formula & symmetry & theory & result & experiment \\
\hline
Nd2Ni7P4 & Pmn21 & DFT (PBEsol) & a-axis resistivity at 300 K 74 micro-ohm cm; b-axis resistivity at 300 K 140 micro-ohm cm; resistivity ρ_c at T = 300 K 86 micro-ohm cm & - \\
Nb2Te & P4/nmm & r2SCAN meta-GGA & a-axis resistivity at 300 K 130 micro-ohm cm; resistivity ρ_c at T = 300 K 540 micro-ohm cm & - \\
AsPd2 & Cmc21 & r2SCAN meta-GGA & a-axis resistivity at 300 K 92 micro-ohm cm; b-axis resistivity at 300 K 81 micro-ohm cm; resistivity ρ_c at T = 300 K 82 micro-ohm cm & - \\
LaNiP & P63/mmc & r2SCAN meta-GGA & a-axis resistivity at 300 K 50 micro-ohm cm; resistivity ρ_c at T = 300 K 240 micro-ohm cm & - \\
Y3Mg3CuZn2 & P-62m & r2SCAN meta-GGA & a-axis resistivity at 300 K 62 micro-ohm cm; resistivity ρ_c at T = 300 K 28 micro-ohm cm & - \\
Fe4Pt & I4/m & DFT (PBEsol) & a-axis resistivity at 300 K 4.5 micro-ohm cm; resistivity ρ_c at T = 300 K 3.8 micro-ohm cm & - \\
hexagonal Si2Ta & - & r2SCAN meta-GGA & a-axis resistivity at 300 K 37 micro-ohm cm; resistivity ρ_c at T = 300 K 20 micro-ohm cm & resistivity 40.1 μΩ cm (CrSi2 type, single crystal, in the basal plane, 298 K), resistivity 20.2 μΩ cm (single crystal, along c, 293 K) \\
Co5Pt4 & I4/mmm & DFT (PBEsol) & a-axis resistivity at 300 K 6.1 micro-ohm cm; resistivity ρ_c at T = 300 K 6.0 micro-ohm cm & - \\
RhGe4 & P3121 & r2SCAN meta-GGA & a-axis resistivity at 300 K 180 micro-ohm cm; resistivity ρ_c at T = 300 K 73 micro-ohm cm & - \\
Th2Tl & I4/mcm & PBEsol + spin-orbit coupling & a-axis resistivity at 300 K 65 micro-ohm cm; resistivity ρ_c at T = 300 K 36 micro-ohm cm & - \\
FeB-type NiY & Pnma & r2SCAN meta-GGA & a-axis resistivity at 300 K 29 micro-ohm cm; b-axis resistivity at 300 K 28 micro-ohm cm; resistivity ρ_c at T = 300 K 59 micro-ohm cm & - \\
MoN & P63/mmc & r2SCAN meta-GGA & a-axis resistivity at 300 K 14 micro-ohm cm; resistivity ρ_c at T = 300 K 58 micro-ohm cm & - \\
D022 Ni3V & - & r2SCAN meta-GGA & a-axis resistivity at 300 K 14 micro-ohm cm; resistivity ρ_c at T = 300 K 13 micro-ohm cm & - \\
HfNTa & P4/nmm & PBEsol + spin-orbit coupling & a-axis resistivity at 300 K 21 micro-ohm cm; resistivity ρ_c at T = 300 K 33 micro-ohm cm & - \\
LaP2Rh2 & P4/nmm & r2SCAN meta-GGA & a-axis resistivity at 300 K 44 micro-ohm cm; resistivity ρ_c at T = 300 K 130 micro-ohm cm & - \\
GeSc & I41/amd & r2SCAN meta-GGA & a-axis resistivity at 300 K 48 micro-ohm cm; resistivity ρ_c at T = 300 K 100 micro-ohm cm & - \\